Calculated properties

Gd₂O₂(SO₄) [No. 15] by r2SCAN shifted to the HSE06 gap -> energy at which direct absorption first reaches 1 per micrometre 7.05 eV, calculated absorption onset relative to the band gap 0.11 eV, energy at which direct absorption first reaches 10 per micrometre 7.12 eV, coefficient of direct absorption for 589 nm light 0.00 per μm, ideal solar cell efficiency for a 0.5 μm thick absorber with direct absorption only 0.0 %
Sc3Hf2ZrN6 [C2/m] by r2SCAN meta-GGA -> n(N 2p) per atom summed over filled states 4.2, occupied N 2p band center relative to the Fermi level -4.93 eV